Computed values

Hf4S in P2/c
functional: PET-OMat-S (machine-learned potential)
lowest q = 0 optical phonon frequency ν_opt (minus sign if imaginary): 60.37 cm⁻¹

ordered Ga0.25Al0.75As in P3m1
functional: RS-DDH
calculated largest energy gap near the Fermi level: 1.791 eV
calculated E_LUMO − E_HOMO: 1.791 eV
experiment: Ga0.25Al0.75As (alloy, F-43m): band gap = 2.0 eV (300 K, indirect, Schottky barrier photoresponse)

Cu3In2 in P-3m1, (0001) facet, film thickness 5.4 Å
functional: HSE
remark: doubtful: it includes the strain energy of another functional's geometry
surface formation energy: 0.87 J/m2

MgO3Zn2 in Pmn2_1, (100) facet, film thickness 9.7 Å
functional: vdW-DF3-opt1
ionization potential (IP): 5.81 eV

TaNbMoP3 in Amm2, Hf substituting for Nb, 1 in 5
functional: GGA-PBEsol
energy of substitution: -0.24 eV

Mg2Pt3Si in R-3m, Pb substituting for Mg, 1 in 8
functional: v2-sregTM
density of states within about 0.4 eV of the Fermi energy: 0.329 states/eV per atom

Y3AlC3 in Pmma
functional: OFR2
density of states within about 0.4 eV of the Fermi energy: 0.311 states/eV per atom

Ag3Te in C2/m, neutral tellurium vacancy, 32-site supercell
functional: r²SCAN
density of states within about 0.4 eV of the Fermi energy: 0.189 states/eV per atom